First-principles data

portlandite CaH<sub>2</sub>O<sub>2</sub>; PBE0@PBE; computed E<sub>gap</sub>: 6.92 eV
rhombohedral Ag<sub>3</sub>Co<sub>3</sub>Sn<sub>2</sub> (space group R-3m), neutral missing Co atom (v<sub>Co</sub>) (11-fold site), 32-atom simulation cell; GGA-PBE; near-Fermi-level density of states (DOS, window half-width ≈ 0.4 eV): 0.800 states/eV per atom; degree of spin polarisation around E<sub>F</sub>: -53.76 %; net μ<sub>spin</sub> per cell: 12.17 Bohr magnetons; maximum spin magnetic moment on a single atom: 1.690 Bohr magnetons
rhombohedral bismuth (space group R-3m); LAK (remark: doubtful); near-Fermi-level density of states (DOS, window half-width ≈ 0.4 eV): 0.128 states/eV per atom
TiTaSi4 (space group Amm2), (010) surface, 5.3 Å film; AM05 (remark: doubtful: it includes the strain energy of another functional's geometry); surface energy σ: 2.24 J/m2
HfZrO4 (space group Pc), (010) surface, 10.6 Å film; SevenNet-0 (machine-learned potential); surface energy σ: 1.03 J/m2
orthorhombic titanium monoselenide (space group Pnma), (100) slab, 12.8 Å thin film; GGA-PBEsol; surface energy σ: 1.77 J/m2
monoclinic LuScSi<sub>2</sub>O<sub>7</sub> (space group C2); LDA; computed maximum bandgap in the neighbourhood of the Fermi energy: 4.487 eV; computed E<sub>LUMO</sub> − E<sub>HOMO</sub>: 4.487 eV
tetragonal Hf<sub>3</sub>ZrCN<sub>3</sub> (space group I4mm), neutral missing C atom (v<sub>C</sub>), 32-atom simulation cell; GGA-PBE; mean outward relaxation of the nearest neighbours around the defect: 0.049 Å; largest displacement of a host atom: 0.055 Å
tetragonal WMoGe<sub>2</sub>Si<sub>2</sub> (space group P4mm), neutral missing Mo atom (v<sub>Mo</sub>), 24-atom supercell, elemental reference states; GGA-PBE; defect formation energy: 3.04 eV
tetragonal Sr<sub>2</sub>HfZrO<sub>6</sub> (space group P4/mmm); PET-OMat-S (machine-learned potential); stiffness matrix element C44: 77.10 GPa
trigonal Zn<sub>6</sub>SSe<sub>4</sub>Te (space group P3m1), neutral F in an interstitial position (F<sub>i</sub>), 36-atom simulation cell; GGA-PBEsol; largest displacement of a host atom: 0.256 Å
triclinic Sn<sub>6</sub>Ge<sub>3</sub>Si<sub>5</sub> (space group P1), Sn-site Al (Al<sub>Sn</sub>) (site 5 of 6), site fraction 1/12; GGA-PBEsol (remark: doubtful); near-Fermi-level density of states (DOS, window half-width ≈ 0.4 eV): 0.117 states/eV per atom
ReO3-type aluminum trifluoride, neutral missing F atom (v<sub>F</sub>), 32-atom simulation cell; GGA-PBEsol; net μ<sub>spin</sub> per cell: 1 Bohr magnetons; maximum spin magnetic moment on a single atom: 0.076 Bohr magnetons
orthorhombic W<sub>3</sub>VS<sub>8</sub> (space group Pmm2); r²SCAN; near-Fermi-level density of states (DOS, window half-width ≈ 0.4 eV): 0.220 states/eV per atom
cubic V<sub>12</sub>FeCoNi<sub>2</sub> (space group Fm-3); revPBE; near-Fermi-level density of states (DOS, window half-width ≈ 0.4 eV): 1.078 states/eV per atom; mixing energy relative to V<sub>6</sub>CoNi and V<sub>6</sub>FeNi in the Pm-3 structure: -2.524 meV/atom
tetragonal LaBi<sub>2</sub>Pb (space group P4/mmm); LDA; near-Fermi-level density of states (DOS, window half-width ≈ 0.4 eV): 0.567 states/eV per atom; modulus of rigidity (Hill average): 15.76 GPa; aggregate Young's modulus Y (VRH): 43.44 GPa; highest zone-center phonon frequency of the computed cell: 110.9 1/cm; Poisson's ratio (Hill): 0.378; speed of sound (longitudinal, polycrystalline): 2.735 km/s
tetragonal YPaO<sub>4</sub> (space group I4<sub>1</sub>/amd), (110) slab, 5.7 Å thin film; r2SCAN0; computed min. direct gap: 5.330 eV
orthorhombic PtSi (space group Pnma); optB88-vdW; near-Fermi-level density of states (DOS, window half-width ≈ 0.4 eV): 0.234 states/eV per atom
η2-AlCu, neutral missing Cu atom (v<sub>Cu</sub>) (site 2 of 3), 30-atom simulation cell; LDA (remark: doubtful); near-Fermi-level density of states (DOS, window half-width ≈ 0.4 eV): 0.207 states/eV per atom
B6AsP2Sb3 (space group P31m); GGA-PBEsol; computed E<sub>gap</sub>: 0.24 eV
tetragonal Ga<sub>3</sub>AsSb<sub>2</sub> (space group I-4m2); PET-OMat-S+D3(BJ) (machine-learned potential); mean atomic volume: 26.8 Å^3/atom
rhombohedral lanthanum aluminum oxide (space group R-3c), neutral missing O atom (v<sub>O</sub>), 40-atom supercell, elemental reference states; SevenNet-0 (machine-learned potential); defect formation energy: 7.14 eV
In2AsSb (space group P3m1), neutral In vacancy (next to 1 As and 3 Sb), 36-atom cell, from the pure elements; GGA-PBEsol (remark: doubtful); defect formation energy: 1.83 eV
trigonal AlBNP (space group P3m1), neutral missing B atom (v<sub>B</sub>), 36-atom simulation cell; LDA (remark: doubtful); net μ<sub>spin</sub> per cell: 0.000 Bohr magnetons; maximum spin magnetic moment on a single atom: 0.000 Bohr magnetons